Computed values

Crystal & Space group & Case & Theory & Remark & Result & lab value \\
\hline
CaNi$_{2}$Si$_{2}$ (100) & I4/mmm & film 3.9 angstroms in thickness & DFT-PBEsol & - & average nearest-neighbor distance 2.354 angstrom; slab thickness between the outermost nuclei 2.267 angstrom; shortest interatomic distance 2.249 angstrom & - \\
Li2RhPtGa4 & R-3m & neutral Li vacancy, 32-atom cell, from the pure elements & DFT (LDA) & doubtful: it includes the strain energy of another functional's geometry & formation energy 0.90 eV & - \\
Ge7Si5 & P3m1 & Bi substituting for Si (site 4 of 5), 1 in 15 & DFT-PBE & - & calculated energy of the lowest unoccupied state relative to the highest occupied state 0.000 eV & - \\
HgZnSeTe (11$\bar{2}$0) & P3m1 & film 4.3 angstroms in thickness & vdW-DF-cx & - & electron affinity (EA) 3.81 eV & - \\
AlIn$_{4}$GaSe$_{6}$ & - & 2D slab & DFT-PBEsol & doubtful: it includes the strain energy of another functional's geometry & mixing energy relative to isostructural In$_{5}$GaSe$_{6}$ and Al$_{5}$GaSe$_{6}$ sheets -0.736 meV/atom & - \\
In$_{2}$GaAlAs$_{3}$P & Pmm2 & - & PET-OMat-S (machine-learned potential) & - & polycrystalline transverse sound velocity 2.610 km s⁻¹; elastic Debye temperature θ$_{D}$ 292.8 K & - \\
Al$_{4}$TeSe$_{2}$S & P3m1 & $\mathrm{V_{Te}}^{0}$, 32-atom simulation cell & PBE+D3(BJ) & - & mean outward displacement of first-shell atoms from the defect site -0.354 angstrom; largest displacement of a host atom 0.385 angstrom & - \\
RuTaO$_{4}$ & Cmmm & - & DFT-r2SCAN & - & calculated band gap 0.00 eV & - \\
ordered AlP$_{0.6}$As$_{0.4}$ & I$\bar{4}$m2 & $\mathrm{Al_{P}}^{0}$ (site 1 of 2), 50-atom supercell, referenced to the pure elements & MACE-MPA-0 (machine-learned potential) & - & formation energy 2.90 eV & - \\
BiSb$_{3}$Te$_{6}$ & - & $\mathrm{V_{Sb}}^{0}$ (site 2 of 3) in a sheet, 20-atom supercell, referenced to the pure elements & PET-OMat-S (machine-learned potential) & - & formation energy 2.11 eV & - \\
vanadium dioxide(R) & - & - & DFT-PBE & - & magnetization M 0.33 Bohr magnetons per atom & - \\
tungsten (W) & Im$\bar{3}$m & (110) face, film 8.9 angstroms in thickness & DFT-PBE & - & E$_{vac}$ − E$_{F}$ 4.81 eV & work function = 4.87 eV (single crystal, (110) face, extrapolated to 0 K from 1845-2136 K, surface ionisation) \\
CaCdF$_{4}$ & R$\bar{3}$m & $\mathrm{Cd_{i}}^{0}$, 24-atom supercell, referenced to the pure elements & DFT-PBEsol & - & formation energy 3.22 eV & - \\
InGa$_{3}$As$_{2}$Sb$_{2}$ (11$\bar{2}$0) & P3m1 & film 10.7 angstroms in thickness & DFT-r2SCAN & - & surface energy γ 0.36 J/m^2 & - \\
MnCoNi$_{2}$ & Pmmm & - & MEAM (force field) & not the ground state & polycrystalline shear modulus in the Voigt-Reuss-Hill approximation 72.24 GPa; E$_{VRH}$ 191.4 GPa; polycrystalline Poisson's ratio ν (Hill average) 0.325; longitudinal sound velocity v$_{l}$ (polycrystalline) 5.726 km s⁻¹; polycrystalline transverse sound velocity 2.918 km s⁻¹; elastic Debye temperature θ$_{D}$ 433.6 K & - \\
In$_{2}$Al$_{3}$P$_{4}$As & Imm2 & - & DFT-PBEsol & - & directional harmonic mean hole mass ⟨1/m$_{h}$*⟩⁻¹ 0.384 m_e; polycrystalline shear modulus in the Voigt-Reuss-Hill approximation 38.60 GPa; E$_{VRH}$ 98.95 GPa & - \\